DFT results

## MoO2I2 on the (321) surface of molybdenum precovered with 12.6 NH species per nm², in-plane cell area 1.11 nm²
RPBE//rev-vdW-DF2 results
remark: the same calculation in rev-vdW-DF2 missed its lab check on clean surfaces; it may split as it lands; the clean surface was searched harder than the layer
change in adsorption energy from the clean surface (positive if weaker): 2.55 eV

## α-cristobalite SiO2(101) with 2.4 OSiMe3 and 2.4 OH per nm², Mo atom (bonded to 5 Cl, and to O of the surface) of intact adsorbed MoCl5, coverage 0.61 per nm²
r2SCAN ΔSCF on r2SCAN+rVV10 geometries results
remark: its lab check passed, but had no case like this; one of several forms of this termination; its calibration, in a metal, may not carry over; less sure, as electrons probably drifted into a level that the hole pulls down; about the mean of a spin-split line; functionals disagree widely; less sure for a transition metal in a compound
core-level Mo 3d5/2 binding energy (from the vacuum level of the adsorbate-free surface, calibrated to one measured line): 237.30 eV

## dissociation of adsorbed HCOOH into adsorbed HCOO and H on Ir(111) at an EtCp precoverage of 1.9 nm⁻², in-plane cell area 1.61 nm²
RPBE//rev-vdW-DF2 results
remark: it binds differently on the clean surface; the clean surface's cell may differ in width
energy of the transition state less that on the clean surface, both relative to the gas: 0.18 eV

## monoclinic hafnia (P2_1/c), N–Ti complex (N_i–Ti_Hf), charge 0, spin 1/2, about C1 symmetry, nucleus: Hf with 6 O at 2.03 to 2.25 Å and 1 N at 2.24 Å, 2.24 Å from the atom with the most spin
DD-PBE0 on HSE06 geometries results
remark: this charge is never the stable one
net spin on the atom (in its Voronoi cell): 0.006 electrons

## the gas-phase ligand exchange NbI5 + TiCl4 → NbClI4 + TiCl3I
ωB97X-D3(BJ) results
transition-state entropy at 298 K and 1 bar (relative to the separated reactants, singlet path, step 2 of 2): -187.6 J/(mol K)
zero-point contribution to the transition-state enthalpy (relative to the separated reactants, singlet path, step 2 of 2): 2.2 kJ/mol

## monoclinic zirconium dioxide, F–Nb complex (F_i–Nb_Zr), charge -2, spin 1, about C1 symmetry, nucleus: O with 2 Zr at 2.01 to 2.03 Å and 1 Nb at 2.10 Å, 2.1 Å from the atom with the most spin
DD-PBE0 on HSE06 geometries results
isotropic ¹⁷O hyperfine coupling a: 3.29 MHz
axial ¹⁷O hyperfine coupling b (A∥ = a + 2b): 1.20 MHz
net spin on the atom (in its Voronoi cell): 0.061 electrons

## alpha-Al2O3 (R-3c), Cl on O's site, net spin 1 μB at charge 0 and 0 μB at charge -1
DFT-HSE06 results
remark: one charge is never the lowest (negative U); from an extrapolated curve; such values missed their lab check
relaxation energy (charge -1, from the geometry of charge 0): 1.59 eV
Huang Rhys factor (charge -1, from the geometry of charge 0): 24

## surface reaction MoO2I_ads → MoO2_ads + I_ads on tetragonal MoSi2(110) terminated by both Mo and Si atoms
harmonic transition-state theory on optB88-vdW//rev-vdW-DF2 results
remark: the same calculation in rev-vdW-DF2 missed its lab check on barriers; the saddle has no imaginary mode on a rigid slab
log10 of the forward rate constant in s⁻¹ (200 °C): 7.2
log10 of the forward rate constant in s⁻¹ (300 °C): 8.1
log10 of the forward rate constant in s⁻¹ (400 °C): 8.8
log10 of the backward rate constant in s⁻¹ (300 °C, per site at unit coverages): 9.2

## SiF4 + TiCl4 → SiClF3 + TiCl3F TS (ligand exchange, gas phase), singlet pathway
ωB97X-D3(BJ) results
magnitude of the imaginary frequency: 78 cm-1
total Hirshfeld charge on the first reactant's atoms: -0.15 e

## O3* → O2* + O* on Ru(0001) precovered with 2.9 C2H5/nm², in-plane cell area 1.02 nm²
r2SCAN+rVV10//rev-vdW-DF2 results
remark: the same calculation in rev-vdW-DF2 missed its lab check on clean surfaces' barriers; an adsorbed state may be short-lived; it may split as it lands; the layer rearranges into a higher form than its reference, and a lower one may exist; the search may have missed a lower arrangement of the layer; no saddle, as the path falls straight to the products; a reactant or product has no intact minimum
energy of the proposed path's top above the separately adsorbed products: 3.69 eV

## the reaction H2O* + O* → 2 OH* on Ni-terminated δ-Ni2Si(100) (axes b < a < c) precovered with 15.3 Si per nm², 1.05 nm² cell
RPBE//rev-vdW-DF2 results
remark: the top lies below the separated reactants or products
reverse activation barrier from the separately adsorbed products: 0.31 eV
energy of the transition state less that on the clean surface, both relative to the gas: -1.55 eV

## am-In2O3, In atom (neighbours O at 2.11, 2.14, 2.14, 2.19 and 2.35 Å; nearest metal In at 3.09 Å; 2.5 Å from the defect) at an O vacancy holding one H (charge 0; as H on metal; the missing O was bonded to 4 In; nearest metals In at 2.4 Å, In at 2.5 Å, In at 2.5 Å, In at 2.5 Å and In at 2.6 Å)
DFT-r2SCAN results
remark: a learned potential made the glass; it may ionize in a larger cell; this form is never the stable one in HSE06
net s spin on the atom (in its PAW sphere): 0.016 electrons
net p spin on the atom (in its PAW sphere): 0.019 electrons
net d spin on the atom (in its PAW sphere): 0.010 electrons

## amorphous InGaO_x (In/Ga = 3/1), 108 O atoms, defect-free quenched configuration #6
HSE06 on r2SCAN geometries results
remark: such values missed their lab check; a learned potential made the glass
mean size of the quadrupole coupling C_Q of ¹⁷O (over all): 3.60 MHz
mean size of the quadrupole coupling C_Q of ¹⁷O (over the 50 bonded to 3 metals): 5.02 MHz
mean size of the quadrupole coupling C_Q of ¹⁷O (over the 57 bonded to 4 metals): 2.34 MHz

## amorphous Ga-Zn oxide (Ga:Zn = 5:1), O atom (bonded to 2 Ga and 1 Zn; 2.29 Å from the defect) at interstitial H (charge -1; as a hydroxyl; nearest metals Ga at 2.2 Å, Zn at 2.5 Å, Ga at 2.5 Å, Ga at 2.7 Å and Ga at 3.1 Å)
DFT-r2SCAN results
remark: not checked against measurements; a learned potential made the glass; metals trap two of the electrons; includes a lasting rearrangement of the glass; without the cell's charged background, about 0.2 eV higher per unit of positive charge; with the core hole its sign may differ
initial-state O 1s binding-energy shift (relative to its element's mean in the defect-free film): -0.08 eV
initial-state O 1s binding-energy shift (relative to the same atom without the defect): -0.30 eV

## scandium trialuminide (Al3Sc) (Pm-3m), vacancy–N complex (Vac_Al–N_i)
RPBE + defect scattering theory results
remark: not checked against measurements
residual resistivity in the dilute limit: 20.2 μΩ cm per at.%

## silicon-I, Se–B complex (Se_Si–B_Si), charge 0, spin 1/2, about Cs symmetry, nucleus: B with 3 Si at 2.07 Å and 1 Se at 2.38 Å, part of the defect, 4.1 Å from the atom with the most spin
r2SCAN on HSE06 geometries results
remark: probably depends on the cell's size
quadrupole coupling eQVzz/h of ¹¹B: 2.80 MHz
net spin on the atom (in its Voronoi cell): 0.093 electrons